Compound	System	Method	Remark	Oxygen-17 quadrupolar coupling C_Q [MHz]	Asymmetry parameter of the nuclear quadrupole interaction
amorphous InGaZnO<sub>4</sub> quenched at 270 K/ps	O atom (bonded to 1 In and 2 Zn; 3.23 Å from the defect) at interstitial H (charge +1; as a hydroxyl; nearest metals In at 2.4 Å, In at 2.6 Å, Zn at 2.8 Å, Zn at 2.8 Å and Ga at 2.8 Å)	r2SCAN meta-GGA	such values missed their lab check; a learned potential made the glass	5.46	0.44